mBEEF predicts that a neutral tellurium-on-tungsten antisite defect (site 2 of 2) in trigonal W₂CrSe₄Te₂ (#156) (36-atom supercell) (remark: doubtful: the moment doesn't fit the electron count, so bands are partly filled on this k-mesh) has a computed gap between the highest occupied and lowest unoccupied levels of 0.000 eV.